DFT results

crystal; case; functional; remark; result
wurtzite GaN; gallium-site cobalt (CoGa), in its lowest form at each charge; HSE06; not checked against measurements; "lowest principal value of the defect elastic dipole, q = -1, Fermi energy at the valence-band maximum (expansion positive) 1.7 eV; middle principal elastic dipole moment at charge -1, Fermi level at VBM (sign convention: positive expands the crystal) 1.7 eV; largest elastic dipole eigenvalue at charge -1, Fermi energy at the valence-band maximum (positive if the lattice expands) 3.9 eV"
N_O in amorphous In-Ga-Zn-O (In:Ga:Zn = 1:2:1); mean over sites, Fermi level at the conduction band minimum, against ½N2 and ½O2; DD-PBE0; "a learned potential made the glass; not checked against measurements, and a related check on crystals missed; a single hole may be bound too weakly"; E_f (q = 0) 4.62 eV
gaseous HfF2(OH)2; name: difluorodihydroxohafnium; r2SCAN-D4//ωB97X-D3(BJ); "not checked against measurements; the ion is at best metastable"; E(neutral) − E(anion) at the anion's equilibrium geometry 1.64 eV
amorphous InGaZnO4; "nearest metal to an H on metal at an O vacancy holding one H (charge -1; with two electrons trapped on metals)"; LAK ΔSCF on r2SCAN geometries; "not checked against measurements; a learned potential made the glass; without the cell's charged background, about 0.2 eV higher per unit of positive charge; most sites may ionize in a larger cell; some sites include a lasting rearrangement of the glass; most sites are probably less stable than at charge +1"; "In 3d BE shift vs. the defect-free film's In mean (lowest of 13 In sites) -0.46 eV; In 3d BE shift vs. the defect-free film's In mean (highest of 13 sites occupied by In) 0.34 eV; In 3d core-level binding energy shift relative to the In average in the defect-free film, averaged over the 5 sites bonded to 4 O and 1 H -0.11 eV; In 3d core-level binding energy shift relative to the In average in the defect-free film, averaged over the 6 sites bonded to 5 O and 1 H -0.28 eV"
amorphous SiO2 with 1.4 free OH per nm²; one impact of a neutral 5 eV H atom, incident along the normal, aimed at a point 0.1 Å from the highest Si atom, on a line that passes 1.28 Å from O at the top and 1.96 Å from H 0.1 Å above the top, slab at 0 K, depths below the host's highest atom, negative above it; r2SCAN molecular dynamics; "one trajectory, not a mean; a learned potential made the glass"; "E_kin,slab(t = 13 fs) 0.42 eV; E_kin,slab(t = 15.2 fs) 0.30 eV; E_kin,slab(t = 17.3 fs) 0.21 eV; E_kin,slab(t = 57.9 fs) 0.27 eV"
an isolated pair of neutral Sr and Au atoms; lowest electronic state found, relative to the separate atoms; scalar-relativistic r2SCAN; not checked against measurements; "interaction energy at a separation of 0.35 Å 10175.8 eV; interaction energy at a separation of 0.4 Å 7015.0 eV; interaction energy at a separation of 0.45 Å 4929.8 eV; interaction energy at a separation of 0.5 Å 3499.0 eV; interaction energy at a separation of 0.6 Å 1884.4 eV; interaction energy at a separation of 0.7 Å 1097.3 eV"
native cobalt oxide, modelled as wurtzite CoO(0001) with 5.7 bridging OH/nm²; "reaction HfCl4 → HfCl4* (between the inhibitors) at a full inhibitor layer of aniline (bound by aniline + OH* → C6H6N* + H2O; 3.6 per nm²), 1.40 nm² cell, gas at 10 Pa"; transition-state theory on r2SCAN+rVV10; "not checked against measurements; a lower path may exist; from a constrained structure, not a true saddle; the top may be a constrained point on the way into the layer; with estimated vibrations"; "log10 of the prefactor of the reaction from the adsorbed state in s⁻¹ at 250 °C 13.5; log10 of the surface reaction rate constant relative to the adsorbed state, k in s⁻¹, T = 250 °C -4.4"
gas-phase reaction Cr(vtms)(CO)5 → Cr(vtms)(CO)4 + CO; vtms: vinyltrimethylsilane; PBE0-D3(BJ); -; "initial-state Cr-C bond length for the ligand that is lost 1.886 Å; summed Wiberg-Mayer bond order to the departing ligand 0.78; relaxed bond force constant k_relaxed for the bond that dissociates 230 N/m; q_Bader(LG), reactant (LG = leaving group) -0.22 e; De (frozen fragment geometries) 172 kJ mol⁻¹"